Simulation summary

Crystal & Space group & Theory & Remark & Mixing energy relative to Ge$_{3}$Si$_{3}$N$_{8}$ and Zr$_{3}$Si$_{3}$N$_{8}$ in the Pm structure [meV/atom] \\
\hline
ordered ZrGe$_{0.5}$Si$_{1.5}$N$_{4}$ & Pm, no. 6 & MACE-MPA-0 (machine-learned potential) & doubtful: the cell and its end members may not have kept one structure & 11.28 \\